Computed values

- Ag3AuC4N4S4 (Pm, #6): GGA-PBEsol (remark: doubtful: the cell and its end members may not have kept one structure) energy of mixing from AgCNS and AuCNS in the Pnnm structure 5.912 meV/atom